crystal  space group  case  functional  remark  result
orthorhombic ordered Ga0.5Al0.5N  #31  -  PET-OMat-S (machine-learned potential)  -  cell volume per atom 11.2 Å³ per atom
rhombohedral ordered In0.5Al0.5N  #160  -0.8% axial strain in the [0001] direction  PBE+D3  -  harmonic average of the effective mass of holes over crystal directions 0.333 mₑ; energy relative to the unstrained structure 0.787 meV atom⁻¹; axial stress under uniaxial loading (tensile positive) -2.386 GPa
Cu3Au-type HfIr3  -  -  DFT (LDA)  -  density of states N(E) averaged over approximately EF ± 0.2 eV 0.703 states/eV per atom; mean Fermi velocity ⟨vF⟩ 4.992 10⁵ m/s
Fe5Co8C4  Cmmm  -  DFT (PBE)  -  enthalpy of formation 0.21 eV/atom
trigonal Cd5ZnO6  #164  under 5 GPa pressure  DFT (r2SCAN)  -  relative change in volume ΔV/V0 -2.993 %
tetragonal Cu2CdTiSe4  #121  -  SevenNet-l3i5 (machine-learned potential)  -  cell volume per atom 24.2 Å³ per atom
trigonal Ge2Al2Te5  #164  -  DFT (LDA)  doubtful  density of states N(E) averaged over approximately EF ± 0.2 eV 0.134 states/eV per atom
trigonal Zr2S2TeSe  #156  -  optB88-vdW  -  density of states N(E) averaged over approximately EF ± 0.4 eV 0.162 states/eV per atom